* Nb(S2)(P2S6) (space group Cmce): r²SCAN+SOC (remark: The undoped crystal's own electrons and holes change the coefficient by 10 μV/K or more up to 10¹⁸ per cm³ at 900 K, and the second set's often at heavier doping and lower temperature too. Those values hang on the gap, and on giving electrons and holes the same relaxation time. r2SCAN usually makes a gap too narrow. HSE06 gives these bands a gap of 2.25 eV; The holes are so heavy that they may hop rather than move in bands, which the calculation assumes) intrinsic Seebeck coefficient at 900 K with DOS scattering -881 uV/K
* Bi2MgS4 (space group C2/m): r²SCAN+SOC intrinsic Seebeck coefficient at 900 K with DOS scattering -488 uV/K
* Zn2Sn2AsP3 (space group C2): r²SCAN+SOC (remark: The undoped crystal's own electrons and holes change the coefficient by 10 μV/K or more up to 10¹⁸ per cm³ at 900 K, and the second set's often at heavier doping and lower temperature too. Those values hang on the gap, and on giving electrons and holes the same relaxation time. r2SCAN usually makes a gap too narrow. HSE06 gives these bands a gap of 1.37 eV) intrinsic Seebeck coefficient at 600 K with DOS scattering -797 uV/K, intrinsic Seebeck coefficient at 900 K with DOS scattering -528 uV/K
* Pd3V2S8 (space group P-3m1): HSE06+SOC intrinsic Seebeck coefficient at 900 K with DOS scattering -583 uV/K
* CuHg2AlSe4 (space group I-4): r²SCAN+SOC (remark: The undoped crystal's own electrons and holes change the coefficient by 10 μV/K or more up to 10¹⁸ per cm³ at 300 K, up to 10¹⁹ at 600 K and up to 10²⁰ at 900 K, and the second set's often at heavier doping and lower temperature too. Those values, of which some even have their sign reversed, hang on the gap, and on giving electrons and holes the same relaxation time. r2SCAN usually makes a gap too narrow. HSE06 gives these bands a gap of 0.82 eV) intrinsic Seebeck coefficient at 300 K with DOS scattering -167 uV/K, intrinsic Seebeck coefficient at 600 K with DOS scattering -77 uV/K, intrinsic Seebeck coefficient at 900 K with DOS scattering -53 uV/K
* AgGaTeSe (space group I212121): r²SCAN+SOC (remark: The undoped crystal's own electrons and holes change the coefficient by 10 μV/K or more up to 10¹⁸ per cm³ at 900 K, and the second set's often at heavier doping and lower temperature too. Those values hang on the gap, and on giving electrons and holes the same relaxation time. r2SCAN usually makes a gap too narrow. HSE06 gives these bands a gap of 1.18 eV) intrinsic Seebeck coefficient at 600 K with DOS scattering -596 uV/K, intrinsic Seebeck coefficient at 900 K with DOS scattering -389 uV/K
* monoclinic Cu2GeS3 (space group Cc): HSE06+SOC intrinsic Seebeck coefficient at 600 K with DOS scattering -972 uV/K, intrinsic Seebeck coefficient at 900 K with DOS scattering -639 uV/K
* monoclinic AgO: r²SCAN+SOC (remark: The undoped crystal's own electrons and holes change the coefficient by 10 μV/K or more up to 10¹⁹ per cm³ at 300 K, up to 10²⁰ at 600 K and up to 10²¹ at 900 K, and the second set's often at heavier doping and lower temperature too. Those values, of which some even have their sign reversed, hang on the gap, and on giving electrons and holes the same relaxation time. r2SCAN usually makes a gap too narrow. HSE06 gives these bands a gap of 0.84 eV) intrinsic Seebeck coefficient at 300 K with DOS scattering -246 uV/K, intrinsic Seebeck coefficient at 600 K with DOS scattering -145 uV/K, intrinsic Seebeck coefficient at 900 K with DOS scattering -114 uV/K
* Sr2MgBiSb (space group Cmc21): r²SCAN+SOC (remark: The undoped crystal's own electrons and holes change the coefficient by 10 μV/K or more up to 10¹⁸ per cm³ at 900 K, and the second set's often at heavier doping and lower temperature too. Those values hang on the gap, and on giving electrons and holes the same relaxation time. r2SCAN usually makes a gap too narrow. HSE06 gives these bands a gap of 0.88 eV) intrinsic Seebeck coefficient at 600 K with DOS scattering -480 uV/K, intrinsic Seebeck coefficient at 900 K with DOS scattering -345 uV/K
* ordered Ga0.875Al0.125Sb (space group F-43m): r²SCAN+SOC (remark: The undoped crystal's own electrons and holes change the coefficient by 10 μV/K or more up to 10¹⁸ per cm³ at 600 K and up to 10¹⁹ at 900 K, and the second set's often at heavier doping and lower temperature too. Those values, of which some even have their sign reversed, hang on the gap, and on giving electrons and holes the same relaxation time. r2SCAN usually makes a gap too narrow. HSE06 gives these bands a gap of 0.76 eV) intrinsic Seebeck coefficient at 300 K with DOS scattering -598 uV/K, intrinsic Seebeck coefficient at 600 K with DOS scattering -298 uV/K, intrinsic Seebeck coefficient at 900 K with DOS scattering -199 uV/K
* ordered Cd0.75Zn0.25Se (space group P-43m): r²SCAN+SOC intrinsic Seebeck coefficient at 600 K with DOS scattering -909 uV/K, intrinsic Seebeck coefficient at 900 K with DOS scattering -598 uV/K
* CuPt-ordered GaAs0.5P0.5: r²SCAN+SOC intrinsic Seebeck coefficient at 900 K with DOS scattering -314 uV/K